According to HSE06@PBE, a sheet of In2SeS (two layers, turned 180°, Se over In) (remark: doubtful) has an electron affinity of 4.61 eV.

According to PBE, Mg2SeS in P4/mmm (3 + 3 superlattice) has a volume of 19.9 Å³ per atom.